Calculated properties

[PBE+D3(BJ)] Re3S4Cl (P-1), two-dimensional (2D) nanosheet, 1-layer-thick film: ionization energy = 6.78 eV
[MEAM (force field)] (111) fcc rhodium metal surface, thickness t = 6.5 Å: surface energy σ = 2.60 J/m^2
[r2SCAN] GeSn2N4 (P21/m): V/N = 15.2 Å³/atom
[LDA] scandium aluminate (R3c): Debye temperature from elastic constants = 794.1 K